According to r2SCAN+U+rVV10, Mg3Co9Si16O39(CN)F9 (space group P1) has a volume of 11.8 Å³ per atom.